Calculated properties

| Formula | Case | Theory | Remark | Result |
|---|---|---|---|---|
| bare a-HfO₂ surface | Cl atom (bonded to Hf of the surface) of reacted HCl (split into Cl (on Hf) and H (on O)), coverage = 0.84/nm2 | r2SCAN+rVV10 | one small patch, and a learned potential made the glass; other products may be lower | chlorine–hafnium bond distance to the surface 2.39 Å; vertical offset Δz from the highest non-H atom of the pre-adsorption surface 0.5 Å |
| SiO₂ (α-cristobalite) (101) having 4.9 F per nm², with HF added at 3.7 per nm² | recoil ejection of SiF2(OH) from the surface, single trajectory, recoil energy 13.49 eV, whole SiF₂(OH) group kicked along the outward surface normal, 1 Si–O bond to the surface, group's Si atom 1.03 Å below the topmost atom, 1.63 nm² cell, 0 K | r2SCAN molecular dynamics | - | restoring force on the SiF₂(OH) group at t = 124.43 fs 0.24 eV/Å |